Computed values

[DFT (r2SCAN)] tetragonal Nb8Hf [#139], in the Nb8V lattice: mean NN distance = 2.777 Å, mean Hf-site bond distance (CN = 8) = 2.900 Å